Simulation summary

pseudobrookite-type CoTi2O5 was studied in GGA-PBE, where its ρ_calc equals 4.20 g cm⁻³, its formation energy ΔEcp relative to the most competing phases equals 57 meV per atom and its crystal binding energy relative to isolated atoms equals 6.36 eV per atom.
Within r2SCAN+U, Cr2O3 (No. 15) is found to have a formation energy from the elements of -2.25 eV per atom. Experiment gives Cr2O3 (R-3c) a formation enthalpy of -1139.7 kJ/mol (298 K).
Within r²SCAN, NaLiBi2O4 (C2) is found to have a total magnetic moment per atom of 0.00 μB/atom.
Ba2VWO6 (No. 123) was studied in r2SCAN+U, where its ρ_calc equals 7.61 g cm⁻³ and its formation energy ΔEcp relative to the most competing phases equals 42 meV per atom.
RbTlBr3 (No. 2) was studied in HSE, where its calculated direct band gap equals 2.91 eV.
Within r2SCAN+U, FeVO4 (No. 109) is found to have a largest altermagnetic band splitting of 0.62 eV, an average altermagnetic spin splitting of 0.107 eV and an energy by which the lowest altermagnetic ordering is favored over its best non-AM competitor of 26.5 meV per magnetic atom.
CoNi2H2 (No. 164) was studied in r²SCAN, where its maximum on-site magnetic moment equals 1.51 μ_B, its μ0M equals 0.73 T, its absolute value of the spin polarization at EF equals 69 % and its min(E_non-FM) − EFM equals 29 meV per magnetic atom.
Cs2SnS3 (C2/m) was studied in HSE, where its calculated band gap Eg equals 3.48 eV.
Ti7C2O3N2 (No. 166) was studied in r²SCAN, where its K0 equals 248 GPa.
Na2ZnCl4 (No. 227) was studied in r²SCAN, where its total magnetic moment per atom equals 0.00 μB/atom.
Within r2SCAN+rVV10, KCrBr3 (Pnma) is found to have a total magnetic moment per atom of 0.80 μB/atom.
Within GGA-PBE, MgAlSiN3 (No. 9) is found to have a K0 of 179 GPa.
Within r2SCAN+U, Cs4Mn2PdF12 (No. 141) is found to have a formation energy from the elements of -2.77 eV per atom.
Cs2TlCrSe3 (No. 12) was studied in GGA-PBE, where its calculated band gap Eg equals 1.17 eV.
Within r2SCAN+rVV10, Ba4SbI5 (No. 71) is found to have an atomic volume of 47.8 A^3/atom.
Within r2SCAN+rVV10, BaSrI4 (No. 10) is found to have a total magnetic moment per atom of 0.00 μB/atom.